Crystal	System	Theory	Remark	ΔE$_{B}$(Al 2p) relative to the perfect crystal [eV]
2H-AlN	Ge$_{Al}$-H$_{i}$ complex, charge 0, atom: Al with 1 H at 1.80 Å and 4 N at 1.90 to 1.95 Å, 1.8 Å from the defect	HSE06 ΔSCF on r²SCAN geometries	such values missed their lab check, which had only other elements	-0.02